Calculated properties

W on Hf's site in HfO2 (Pca21) (charge 0, spin 1, about C1 symmetry, nucleus: O with 1 W at 2.09 Å and 3 Hf at 2.13 to 2.25 Å, 2.09 Å from the atom with the most spin) was studied in DD-PBE0 on HSE06 geometries (remark: the electron may be partly the host's own), where its ¹⁷O isotropic hyperfine coupling constant equals 0.91 MHz, its ¹⁷O anisotropic hfi parameter (A∥ − a)/2 equals 2.56 MHz, its eQV_zz/h at the ¹⁷O nucleus equals -2.65 MHz and its net spin within the atom's Voronoi cell equals 0.058 electrons.
The yttrium–nitrogen complex (Y(Zr)–N(O)) in ordered Hf₀.₅Zr₀.₅O₂ (No. 7) (polar orthorhombic phase, Hf and Zr in alternate (001) planes, charge +3, spin 1/2, on the O site with 1 Hf and 2 Zr at a mean 2.11 Å, about C1 symmetry, nucleus: O with 1 N at 1.35 Å, 1 Zr at 2.24 Å, 1 Hf at 2.30 Å and 1 Y at 2.45 Å, 1.35 Å from the atom with the most spin) was studied in r2SCAN on HSE06 geometries (remark: in a test radical the isotropic part was over 25% off the all-electron value), where its ¹⁷O isotropic hyperfine coupling constant equals -22.7 MHz and its ¹⁷O anisotropic hfi parameter (A∥ − a)/2 equals -24.4 MHz.